formula & symmetry & system & method & computed widest gap in the density of states around E$_{F}$ [eV] & computed E$_{gap}$ (HOMO-LUMO) [eV] \\
\hline
zinc tungsten oxide (Zn$_{2}$WO$_{4}$) & No. 15 & S$_{\mathrm{O}}$ defect (3-fold site), substitution level 1/16 & DD-r²SCANH & 2.001 & 2.001 \\